{"formula": "Fe9Zn2Cd", "sg": "Cmmm", "xc": "PBEsol", "remark": "doubtful: the cell and its end members may not have kept one structure", "energy relative to the composition-weighted average of Fe3Zn and Fe3Cd in their P4/mmm forms [meV/atom]": 31.64}
{"formula": "orthorhombic CS2", "sg": "No. 64", "case": "at 6 GPa", "xc": "B3PW91", "calculated energy band gap [eV]": 3.25}
{"formula": "ScAlN2", "sg": "P-4m2", "case": "+1% biaxial strain in the (001) plane", "xc": "PET-OMat-S+D3(BJ) (machine-learned potential)", "V/N [Å^3/atom]": 12.4}
{"formula": "CoNiAl5", "sg": "Cm", "xc": "EAM (force field)", "remark": "without LO-TO splitting", "maximum zone-center phonon frequency (no LO-TO splitting) [cm-1]": 310}
{"formula": "orthorhombic Ru-Pt compound RuPt2", "sg": "No. 63", "xc": "LDA+SOC", "average DOS within approximately ±0.4 eV of the Fermi level [states/eV per atom]": 1.416}
{"formula": "rhombohedral Pb7STe6", "sg": "No. 166", "xc": "PBEsol", "C13 [GPa]": 36.28, "C33 [GPa]": 65.99, "C44 [GPa]": 45.78, "Poisson's ratio (Hill)": 0.254, "longitudinal sound speed in the polycrystalline material [km/s]": 3.169, "v_t (polycrystal) [km/s]": 1.820}
{"formula": "cubic TaNaO3", "sg": "No. 221", "xc": "HSE06", "calculated energy band gap [eV]": 3.77, "lab value": "TaNaO3 (orthorhombic, Pnma): band gap 4.1 eV (direct)"}
{"formula": "cubic Y6AlGaN2 (yttrium aluminum gallium nitride)", "sg": "No. 225", "case": "+4.5% shear strain between [110] and [001]", "xc": "r2SCAN", "lowest zone-center optical phonon frequency (negative if imaginary) [cm-1]": 42.81}
{"formula": "monoclinic Na2KPO3S", "sg": "No. 8", "case": "-1% biaxial strain in the (001) plane", "xc": "HSE06+BSE", "exciton binding energy (lowest direct state) [eV]": 1.125, "lowest dipole-allowed exciton energy [eV]": 4.696, "refractive index at 589 nm including excitonic effects": 1.810}
{"formula": "LaTi2Si4", "sg": "I4/mmm", "xc": "SOGGA", "V/N [Å^3/atom]": 16.5}
{"formula": "monoclinic Be2ZnCdS4 (beryllium zinc cadmium sulfide)", "sg": "No. 7", "xc": "PBEsol", "V/N [Å^3/atom]": 17.6}
{"formula": "tetragonal Ta-Nb-Mo-W compound Ta2Nb4Mo5W", "sg": "No. 139", "xc": "r2SCAN+SOC", "V/N [Å^3/atom]": 16.7}